Ga4PNSb2 (I-4) was studied in DFT-r2SCAN, where its computed lowest direct band-gap energy E_dir equals 0.784 eV.
Within LAK, a 2D sheet of Hf1 S6 Sn2 is found to have a computed lowest direct band-gap energy E_dir of 2.098 eV.
Ba1 Hf2 O6 Sr1 (Amm2, no. 38) was studied in DFT-HSE06, where its computed lowest direct band-gap energy E_dir equals 5.519 eV.
Within DFT-r2SCAN, Ga1 P1 is found to have a computed lowest direct band-gap energy E_dir of 2.345 eV. Measurements on it find a smallest direct gap of 2.78 eV (298 K, at zone centre).